Computed values

aqueous Si-O scission with F⁻ as the etching species (Si(OH)2F-OSiH3 cluster for SiO2), extra explicit waters: 2, etchant: 1 M, mechanism: associative | DLPNO-CCSD(T)/CBS//B3LYP-D4 plus ωB97M-V/SMD solvation (remark: this method missed its lab check) | Gibbs energy of the reactant complex relative to the separated reactants (25 °C): -1.9 kJ/mol | Gibbs energy of the first transition state relative to the separated reactants (Si-F forms, 25 °C): 7.6 kJ/mol | Gibbs energy of the intermediate relative to the separated reactants (adduct, 25 °C): -14.8 kJ/mol | Gibbs energy of the second transition state relative to the separated reactants (Si-O breaks, 25 °C): 39.7 kJ/mol | Gibbs energy of the product complex relative to the separated reactants (25 °C): -3.5 kJ/mol